Task: estimate the PET-OMat-S (machine-learned potential) result for orthorhombic MgCdSSe (#25) (remark: without LO-TO splitting).
Answer: maximum zone-center phonon frequency (no LO-TO splitting) 315 cm^-1

Task: estimate the GGA-PBE result for orthorhombic PtPdSi₂ (#31).
Answer: average DOS within approximately ±0.2 eV of the Fermi level 0.241 states/eV per atom

Task: estimate the GGA-PBEsol result for AgCu2In (F-43m) (at 6 GPa).
Answer: average DOS within approximately ±0.2 eV of the Fermi level 0.258 states/eV per atom and mean Fermi speed 13.02 10⁵ m/s

Task: estimate the GGA-PBE result for rhombohedral ordered Sn₀.₇₅Si₀.₂₅O₂ (#148) (-1% biaxial strain in the (0001) plane).
Answer: calculated min. direct gap 1.581 eV